Compound	Space group	Theory	Result
Rb4CdAs2	R-3m	G0W0 from r2SCAN	least direct gap by G0W0 from r2SCAN 1.73 eV; excess of the least direct gap over the band gap by G0W0 from r2SCAN 0.13 eV
K2Ge2O5	R3	HSE06	theoretical least direct gap 4.72 eV
YHf9Re3Os	P63/mmc	r²SCAN	formation energy -0.13 eV per atom
Mn8Rh	I4/mmm	r²SCAN	volume 14.3 Å³ per atom
ThOs	P63/mmc	r2SCAN+rVV10	net magnetic moment 0.00 μB per atom
VB3O6	P21/m	r2SCAN+U	density 2.61 g/cm³; energy above competing phases 133 meV/atom
CaFe2Si2	I4/mmm	r²SCAN	volume 15.8 Å³ per atom
K4PbO4	P-1	PBE	theoretical band gap 1.73 eV
B2 LuZn	Pm-3m	r²SCAN	shear modulus 45.2 GPa; Young's modulus 113 GPa
Sr2Ca2Mn3O9	Imm2	r2SCAN+U	volume 12.4 Å³ per atom
Pt2Al	C2/m	PBE	net magnetic moment 0.00 μB per atom
CsI4	P21/c	r2SCAN+rVV10	volume 45.6 Å³ per atom
FeF4	R-3	r2SCAN+U	theoretical band gap 1.45 eV
Na5Tl2Cl7	Cmmm	r2SCAN+rVV10	net magnetic moment 0.00 μB per atom
NaMnFeF6	P42nm	r2SCAN+U	formation energy -2.86 eV per atom
CsHo3Te5	Pnma	r2SCAN+rVV10	density 6.34 g/cm³; energy above competing phases -5 meV/atom